Computed values

| compound | space group | case | theory | remark | result |
|---|---|---|---|---|---|
| ZrCoZn | Cmcm | under uniaxial strain of +1.6% in the [001] direction | DFT-r2SCAN | - | largest Zr–ligand distance in the first coordination shell 3.350 Å; average lateral strain -0.493 % |
| Cu2CdHfSe2Te2 | Fmm2 | +1% biaxial strain in the (001) plane, other dimensions held | DFT-PBEsol | doubtful | ε∞ (isotropic average) 10.73; direction-averaged n(0) 3.276 |
| Li3Sc3Ag3Al2Ga | Imm2 | under biaxial strain of +1% in the (001) plane | r2SCAN+D3(BJ)-ATM | - | V/N 16.6 Å³/atom |
| In4S4TeSe | Imm2 | applied [010]–[001] shear of +1.5% | DFT-r2SCAN | - | low-frequency dielectric constant 7.8 |
| LaPdGa3 | I4mm | - | DFT-PBEsol | - | electronic DOS in a window of about ±0.2 eV centered on the Fermi energy 0.446 states/eV per atom; Voigt–Reuss–Hill shear modulus 39.33 GPa; Young's modulus E in the Hill approximation 103.4 GPa; C11 143.5 GPa; C12 50.77 GPa; C13 77.70 GPa |
| ScAgIn2 | Fm-3m | - | SevenNet-l3i5 (machine-learned potential) | - | E_f -0.21 eV/atom |
| Pd2PtSn | P4/mmm | -4.5% biaxial strain parallel to (001), zero out-of-plane strain | MACE-MPA-0 (machine-learned potential) | - | lowest zone-centre optic mode frequency (negative when imaginary) 115.7 cm^-1 |
| TlBr2I | C2/m | - | rVV10 | - | electron band mass 0.47 m₀ |